When rhombohedral Al1 Ga2 In1 O6 [R3] is calculated with HSE06, the calculated bandgap is 4.09 eV. We ran PBE0@PBE on trigonal Al6 As5 Sb1 [P31m] and found that its calculated bandgap is 2.75 eV. As measured, bulk MgO (Fm-3m) has a band gap of 7.8 eV (direct). When the (001) surface plane of rock-salt MgO (17.0-Å-thick slab) is calculated with HSE06, the calculated bandgap is 4.98 eV. When Si0.5Ge0.5 (alloy, amorphous) is measured, the optical gap is 1.43 eV (film, hydrogenated a-Si,Ge:H, about 50 at.% Ge, magnetron sputtered, Tauc plot). When zinc-blende SiGe is calculated with HSE06@PBE, the calculated bandgap is 1.09 eV. When a sheet of Sn2SeS3 is calculated with PBE0@PBE, the calculated bandgap is 2.66 eV. We ran rev-vdW-DF2 on the (11-20) surface plane of trigonal La1 O3 Y1 [P3m1] (7.6-Å-thick slab) and found that its calculated bandgap is 2.59 eV. We ran r2SCAN on tetragonal S1 Se1 Zn2 [P-4m2] and found that its calculated bandgap is 2.17 eV. When triclinic Hf2 O8 Ti1 Zr1 [P-1] is calculated with HSE06, the calculated bandgap is 3.98 eV.